Calculated properties

Crystal & Symmetry & Case & Method & Remark & Result \\
\hline
CsCl-type MgPd & Pm-3m, #221 & r2SCAN structure & LAK + Boltzmann transport with a constant mean free path & the same calculation in r2SCAN missed its lab check; the lattice has imaginary phonons at 295 K in one or more functionals & ordinary weak-field Hall coefficient at 295 K (negative if electron-like) -0.559 ×10⁻¹⁰ m³/C \\
α-Al2O3 & R-3c, #167 & Sb incorporated on the Al sublattice, charge -3, spin 1/2, about C1 symmetry, nucleus: O with 4 Al at 1.86 to 2.06 Å, 2.92 Å from the atom with the most spin & DD-PBE0 on HSE06 geometries & this charge is never the stable one & isotropic ¹⁷O hyperfine coupling a -40.8 MHz; axial ¹⁷O hyperfine coupling b (A∥ = a + 2b) -6.05 MHz; quadrupole coupling eQVzz/h of ¹⁷O 3.45 MHz; net spin on the atom (in its Voronoi cell) 0.045 electrons \\
SiBr3CH3 adsorbed on Si-terminated tetragonal MoSi2(112) & - & - & detailed balance with unit sticking on r2SCAN+rVV10//rev-vdW-DF2 & the same calculation in rev-vdW-DF2 missed its lab check on binding energies & log10 of the desorption rate constant in s⁻¹ (200 °C) 11.6; log10 of the desorption rate constant in s⁻¹ (300 °C) 12.4; log10 of the desorption rate constant in s⁻¹ (400 °C) 13.0 \\
fcc Rh(111) / 4 atomic planes of CsCl-type RuAl(110) / fcc Rh(111) junction & - & listed from the bottom up, matched at 10:5:10 surface cells, strained by up to 3.2%, close-packed rows parallel, the two leads aligned & r2SCAN meta-GGA & this method missed its lab check; an idealized interface; it has moments that may be an artifact & work of adhesion (between the RuAl and the upper Rh) 4.44 J/m² \\
gas-phase reaction between Al(CH3)3 and CH3 yielding Al(CH2)(CH3)2 and CH4 by abstraction & - & - & ωB97X-D3(BJ) & - & reaction entropy at 298 K and 1 bar -0.6 J/(mol K); zero-point contribution to the reaction enthalpy 7.4 kJ/mol \\
monoclinic HfO2 & - & complex of Ti incorporated on the Hf sublattice and F incorporated on the O sublattice, in its lowest form at each charge & r2SCAN meta-GGA & not checked against measurements & relaxation volume (charge +1, Fermi level at the valence band top) -5.3 Å³; relaxation volume (charge +1, Fermi level at the conduction band bottom) -4.4 Å³; slope of the formation energy with tensile biaxial strain in the (001) plane (charge +1, Fermi level at the valence band top) 108 meV/%; slope of the formation energy with tensile strain under uniaxial stress along [100] (charge +1, Fermi level at the valence band top) 53 meV/% \\
gas-phase electron-impact dissociative ionization Al(allyl) + e⁻ → allyl⁺ + Al + 2e⁻ & - & - & CCSD(T)//ωB97X-D3(BJ) & not checked against measurements & thermochemical threshold energy at 0 K 10.75 eV \\
orthorhombic Mo2C & - & - & optB88-vdW//rev-vdW-DF2 & not checked against measurements & harmonic free energy of formation at 200 °C -0.169 eV/atom; harmonic free energy of formation at 300 °C -0.171 eV/atom; harmonic free energy of formation at 400 °C -0.172 eV/atom \\